DFT results

* monoclinic HfO2 [P21/c, monoclinic], Mo substitutional on Hf (Mo_Hf), total magnetization (μB): 2 for q = -2, 1 for q = -3: r2SCAN (remark: one charge is never the lowest (negative U); one charge would lose its carrier to a band; such values missed their lab check) relaxation energy in charge state -2, from the equilibrium geometry of charge state -3 1.28 eV
* 4H-SiC, Co substitutional on Si (Co_Si), at the h site of Si, total magnetic moment 1 μ_B for q = 0 and 2 μ_B for q = -1, metastable configuration for q = -1: HISS (remark: such values missed their lab check) relaxation energy in charge state 0, from the equilibrium geometry of charge state -1 0.33 eV, mean number of phonons emitted (Huang–Rhys factor) on relaxing in charge state 0 from the charge -1 geometry 5.1, effective mode energy in charge state 0, one-dimensional 0/-1 configuration coordinate 56 meV, relaxation energy in charge state -1, from the equilibrium geometry of charge state 0 0.35 eV, mean number of phonons emitted (Huang–Rhys factor) on relaxing in charge state -1 from the charge 0 geometry 5.2, effective mode energy in charge state -1, one-dimensional 0/-1 configuration coordinate 60 meV